Calculated properties

## rhombohedral Al7Ag2Zr3 (space group R-3m, rhombohedral)
DFT (r2SCAN) results
CIE L*: 79
CIELAB red-green coordinate a*: -1
CIELAB b*: 0.00
C* (CIELAB color): 1